1. gas-phase dissociative ionization e⁻ + HfCl3(SMe) → HfCl2(SMe)⁺ (rearranged) + Cl + 2 e⁻: B2GP-PLYP-D3(BJ)//ωB97X-D3(BJ) (remark: not checked against measurements) thermochemical threshold at 0 K 12.49 eV
2. the gas-phase dissociative ionization e⁻ + RuCp(SiH3)(CO) → RuCp(CO) + SiH3⁺ + 2 e⁻: PBE0-D3(BJ)//ωB97X-D3(BJ) (remark: not checked against measurements) thermochemical threshold at 0 K 11.62 eV
3. the gas-phase dissociative ionization e⁻ + MoCp(OH) → Mo(OH) + Cp⁺ + 2 e⁻: r²SCAN-D4//ωB97X-D3(BJ) (remark: not checked against measurements) thermochemical threshold at 0 K 11.98 eV
4. electron-induced dipolar dissociation of gaseous Ta(OH)₃ into Ta(OH)₂⁺ and OH⁻: ωB97M-V//ωB97X-D3(BJ) (remark: not checked against measurements; a ground state's spin is unsure) thermochemical threshold at 0 K 10.61 eV
5. gas-phase ion-pair formation e⁻ + GeMe3(acac) → GeMe3⁺ + acac⁻ + e⁻, acac: acetylacetonato: B2GP-PLYP-D3(BJ)//ωB97X-D3(BJ) (remark: not checked against measurements) thermochemical threshold at 0 K 6.93 eV
6. electron-attachment-induced fragmentation of vapor-phase MoCl(CO)₅ into Mo(CO)₅⁻ and neutral Cl: B2GP-PLYP-D3(BJ)//ωB97X-D3(BJ) (remark: not checked against measurements) thermochemical threshold at 0 K 0.52 eV
7. gas-phase dissociative electron attachment e⁻ + SiCl2(NMe2)2 → SiCl2(NMe2) + NMe2⁻: B2GP-PLYP-D3(BJ)//ωB97X-D3(BJ) (remark: not checked against measurements) thermochemical threshold at 0 K 3.71 eV
8. dissociative (e,2e) reaction of gas-phase TiI₂ leading to neutral TiI and the I⁺ ion: CCSD(T)//ωB97X-D3(BJ) (remark: not checked against measurements; includes a large, rough spin-orbit shift) thermochemical threshold at 0 K 13.97 eV
9. the gas-phase dissociative ionization e⁻ + GeMeCl2 → GeMeCl⁺ + Cl + 2 e⁻: CCSD(T)//ωB97X-D3(BJ) (remark: not checked against measurements) thermochemical threshold at 0 K 11.42 eV
10. the gas-phase dissociative ionization e⁻ + Se(OH)(OiPr) → Se(OiPr) + OH⁺ + 2 e⁻: B2GP-PLYP-D3(BJ)//ωB97X-D3(BJ) (remark: not checked against measurements) thermochemical threshold at 0 K 15.71 eV
11. gas-phase dissociative ionization e⁻ + SiF2(NHMe) → SiF(NHMe)⁺ + F + 2 e⁻: PBE0-D3(BJ)//ωB97X-D3(BJ) (remark: not checked against measurements) thermochemical threshold at 0 K 13.41 eV
12. gas-phase dissociative electron attachment e⁻ + SiH3(iBu) → SiH3 + iBu⁻: B2GP-PLYP-D3(BJ)//ωB97X-D3(BJ) (remark: not checked against measurements) thermochemical threshold at 0 K 3.56 eV
13. gas-phase DEA reaction HOI + e⁻ → IO + H⁻: CCSD(T)//ωB97X-D3(BJ) (remark: not checked against measurements) thermochemical threshold at 0 K 3.41 eV
14. gas-phase dissociative electron attachment e⁻ + Ta(SiMe3)F4 → TaF4 + SiMe3⁻: ωB97M-V//ωB97X-D3(BJ) (remark: not checked against measurements) thermochemical threshold at 0 K 1.64 eV
15. gas-phase dissociative electron attachment e⁻ + Ni(CO)(CNMe) → Ni(CO) + CNMe⁻ (as loosely held pieces), CNMe: methyl isocyanide: CCSD(T)//ωB97X-D3(BJ) (remark: not checked against measurements; some of this molecule's thresholds have a large triples correction) thermochemical threshold at 0 K 2.31 eV
16. the gas-phase ion-pair formation e⁻ + InCl3(NH3) → InCl2(NH3)⁺ + Cl⁻ + e⁻: PBE0-D3(BJ)//ωB97X-D3(BJ) (remark: not checked against measurements) thermochemical threshold at 0 K 7.41 eV